Q: What does r2SCAN meta-GGA give for Cu2ZnCdV2O8 (C2/m) (+4.5% biaxial strain in the (001) plane)?
A: The longest distance from Zn to its first shell of neighbours is 2.169 Å and the strain normal to the (001) plane is -4.129 %.

Task: estimate the r2SCAN meta-GGA result for ordered Mg₀.₅Zn₀.₅O (C2/m) (at p = 10 GPa).
Answer: longest distance from Zn to its first shell of neighbours 2.105 Å and change in volume -4.823 %